Simulation summary

Task: estimate the DFT-r2SCAN result for a neutral rhodium monovacancy (site 2 of 2) in orthorhombic WMoRh2 (Pmm2, #25) (supercell of 32 atoms).
Answer: mean outward displacement of first-shell atoms from the defect site -0.024 angstrom and largest host-atom relaxation distance 0.049 angstrom

Q: What does DFT-r2SCAN give for monoclinic SrLaAgTe3 (P21/m, #11)?
A: The average distance between Sr and its 6 nearest neighbours is 3.306 angstrom.

Q: What does PET-OMat-S (machine-learned potential) give for the (001) surface of TiVGe (P4/nmm) (21.0 Å film)?
A: The specific surface energy is 1.69 J/m².

Task: estimate the DFT-PBEsol result for orthorhombic Y3MoC3 (Cmcm, #63).
Answer: bulk elastic modulus 121 GPa

Task: estimate the MACE-MPA-0 (machine-learned potential) result for a neutral tin-on-zinc antisite (site 2 of 3) in rhombohedral CdZn3SnO6 (R3m, #160) (33-atom simulation cell, with respect to the elemental phases).
Answer: defect formation enthalpy ΔH_f -0.49 eV

Q: What does AM05 give for substitutional zirconium on the zinc site in wurtzite ZnS (1 out of 18) (remark: doubtful: the moment doesn't fit the electron count, so bands are partly filled on this k-mesh)?
A: The total magnetic moment per cell is 1.748 μB and the maximum site-projected spin moment is 0.985 μB.

Task: estimate the DFT-r2SCAN result for FrScSe2 (P63/mmc).
Answer: theoretical max. energy gap near E_F 1.740 eV and theoretical gap between the highest occupied and lowest unoccupied levels 1.740 eV

Q: What does DFT-HSE06 give for the (10-11) surface of Ta6Al7 (R-3m) (8.7 Å film)?
A: The theoretical electronic band gap is 0.00 eV.

Task: estimate the optPBE-vdW result for substitutional silicon on the gallium site (site 1 of 5) in monoclinic SrZn3Ga9 (C2/m, #12) (doped with 11.1% silicon).
Answer: near-Fermi-level density of states (DOS, window half-width ≈ 0.4 eV) 0.349 states/eV per atom

Task: estimate the DFT-PBEsol result for the (11-20) surface of Sc2SiS (R-3m) (9.2 Å film).
Answer: work function Φ 3.93 eV

Task: estimate the DFT (LDA) result for a (001)-oriented monoclinic Y2Pd2Cu3 surface (C2/m, #12) (film thickness 11.8 Å) (remark: doubtful: it includes the strain energy of another functional's geometry).
Answer: specific surface energy 1.80 J/m²

Task: estimate the DFT-r2SCAN result for a neutral Ag-on-Au antisite in Au2AgZn (P4/mmm) (32-atom cell, from the pure elements).
Answer: defect formation enthalpy ΔH_f 0.19 eV

Q: What does DFT-r2SCAN give for cubic VRuRhZn (F-43m, #216)?
A: The unit-cell edge length a is 5.961 angstrom.

Q: What does DFT-PBEsol give for a neutral Lu vacancy in LuScZrO5 (Cmc21) (32-atom cell, from the pure elements)?
A: The defect formation enthalpy ΔH_f is 13.77 eV.

Q: What does DFT-r2SCAN give for substitutional bismuth on the tin site (next to 2 S and 4 Te) in monoclinic TiSn3S4Te4 (C2, #5) (1 out of 6)?
A: The substitution energy E_sub is 0.20 eV.

Task: estimate the DFT-PBEsol result for cubic Pu4BiSb3 (Pm-3m, #221) (remark: doubtful).
Answer: ΔE_f -0.64 eV per atom